Computed values

gaseous Ta(SiMe3)F4, name: tetrafluoro(trimethylsilyl)tantalum / binary-encounter-Bethe (BEB) theory on G0W0 levels//ωB97X-D3(BJ) (remark: not checked against measurements) / k$_{iz}$ (Maxwellian, T$_e$ = 2 eV): 3.1e-16 m³/s / k$_{iz}$ (Maxwellian, T$_e$ = 3 eV): 2.9e-15 m³/s / k$_{iz}$ (Maxwellian, T$_e$ = 5 eV): 2.2e-14 m³/s / k$_{iz}$ (Maxwellian, T$_e$ = 10 eV): 1.3e-13 m³/s
H atom trapped in an O vacancy in amorphous In-Ga-Sn-Zn oxide (In:Ga:Sn:Zn = 2:1:1:2) / HISS (remark: a learned potential made the glass; not checked against measurements; in r2SCAN it would probably ionise first at some sites) / standard deviation over sites of the lowest single-hop barrier, charge +1, from H on metal to a hydroxyl: 0.35 eV